| Formula | Space group | Theory | Remark | net magnetization [Bohr magnetons per atom] |
|---|---|---|---|---|
| PdSb$_{2}$Ti$_{5}$ | I4/mcm | PBE | - | 0.00 |
| K2MgHfSe4 | P2/c | r2SCAN+rVV10 | - | 0.00 |
| Ge$_{2}$O$_{7}$PdSr$_{2}$ | C2/c | r2SCAN | - | 0.00 |
| MoP | I41md | r2SCAN | - | 0.00 |
| CrH$_{6}$N$_{3}$ | P6$_{3}$/m | r2SCAN+rVV10 | - | 0.00 |
| AgPaSe3 | R3c | r2SCAN+rVV10 | - | 0.00 |
| Cl$_{2}$H$_{2}$O$_{4}$S | Cm | r2SCAN+rVV10 | - | 0.00 |
| Br$_{2}$Pb | P4/nmm | r2SCAN+rVV10 | - | 0.00 |
| AgCa$_{3}$O$_{6}$Os | R$\bar{3}$c | r2SCAN | - | 0.00 |
| Cr$_{2}$F$_{6}$Li | P1 | r2SCAN+U | - | 0.78 |
| CsI$_{9}$Sr$_{2}$Tl$_{4}$ | Cm | r2SCAN+rVV10 | - | 0.00 |
| Pb$_{2}$Pd$_{3}$Se$_{2}$ | R$\bar{3}$m | r2SCAN | - | 0.00 |
| PdSe$_{2}$Tl$_{2}$ | Immm | r2SCAN | - | 0.00 |
| Pb$_{2}$Rh | Cmce | r2SCAN | - | 0.00 |
| Fe5Ti2O10 | P1 | r2SCAN+U | - | 0.00 |
| AuCeRbSe$_{3}$ | Cmcm | r2SCAN+rVV10 | - | 0.00 |
| KPPdS$_{4}$ | P4$_{2}$/mnm | r2SCAN+rVV10 | - | 0.00 |
| ZnZr$_{3}$ | Pm$\bar{3}$m | r2SCAN | - | 0.00 |
| CsFeO$_{2}$ | I$\bar{4}$2d | PBE0 | - | 0.00 |
| O$_{3}$PdV | Cmcm | r2SCAN | the magnetic order is undecided | 0.20 |
| Li2BaMg2Te4 | C2/m | HSEsol | - | 0.00 |
| Ac$_{2}$LaNiO$_{6}$ | P2/m | r2SCAN | the magnetic order is undecided | 0.10 |
| CaP$_{2}$Se$_{6}$Sr | R3 | HSEsol | - | 0.00 |
| Ce$_{2}$InNi$_{2}$ | P4/mbm | r2SCAN | - | 0.00 |